Simulation summary

Calculations on Al(CH3)2F adsorbed on Mo(111) with RPBE//rev-vdW-DF2 (remark: the same calculation in rev-vdW-DF2 missed its lab check) yield an adsorption energy (negative if bound) of -1.97 eV and a formation energy (against Al(s), CH4(g), HF(g) and H2(g)) of -1.93 eV.
With HSE06-D3//r²SCAN+rVV10, we obtain for ZnEt2 adsorbed on fluorinated β-Ga2O3(010), with 2.9 terminal F and 8.7 bridging F per nm² (molecular adsorption, coverage 0.73 nm⁻²) (remark: not checked against measurements; the surface is metastable, as it has a lower form; at best metastable, as a reacted form is lower in r2SCAN+rVV10; a bond of the surface opens) an adsorption energy (negative if bound) of -1.41 eV.
Calculations on AlH2(CH2CHCH2) on Al/Ni-terminated NiAl(110) with optB88-vdW//rev-vdW-DF2 (remark: the same calculation in rev-vdW-DF2 missed its lab check) yield an adsorption energy (negative if bound) of -2.07 eV and a formation energy (against Al(s), CH4(g) and H2(g)) of 1.84 eV.
With RPBE//rev-vdW-DF2, we obtain for H2O adsorbed on Ru(0001) precovered with 1.3 PhEt per nm² (1.59 nm² cell, PhEt: ethylbenzene) (remark: the same calculation in rev-vdW-DF2 missed its lab check on clean surfaces) an adsorption energy (negative if bound) of -0.05 eV.
With r²SCAN+rVV10//rev-vdW-DF2, we obtain for CH3CCH adsorbed on the Co(0001) surface (remark: the same calculation in rev-vdW-DF2 missed its lab check) an adsorption energy (negative if bound) of -2.99 eV and a formation energy (against CH4(g) and H2(g)) of 2.32 eV.
With r²SCAN+rVV10//rev-vdW-DF2, we obtain for Al-terminated Al3Ta(110) slab carrying adsorbed Al(N(CH3)2)Cl2 (remark: the same calculation in rev-vdW-DF2 missed its lab check) an adsorption energy (negative if bound) of -2.91 eV and a formation energy (against Al(s), CH4(g), NH3(g), HCl(g) and H2(g)) of -3.28 eV.
With optB88-vdW//rev-vdW-DF2, we obtain for Si3H8/MoSi2(10-11) (hexagonal phase, Si termination) (remark: the same calculation in rev-vdW-DF2 missed its lab check) an adsorption energy (negative if bound) of -0.62 eV and a formation energy (against SiH4(g) and H2(g)) of -0.43 eV.
With rev-vdW-DF2//r²SCAN+rVV10, we obtain for benzotriazole adsorbed on α-cristobalite SiO2(101) with 2.4 OSiMe3 and 2.4 OH per nm² (molecular adsorption, coverage 0.61 nm⁻²) (remark: not checked against measurements; distant slab atoms move, so it may depend on the cell's size; one of several forms of this termination) an adsorption energy (negative if bound) of -0.97 eV.